First-principles data

At the r2SCAN+rVV10 level, InSiTe3(0001) covered by ZrSiS(001) (remark: this method failed a lab check: work of separation) shows a work of separation of 0.324 J/m².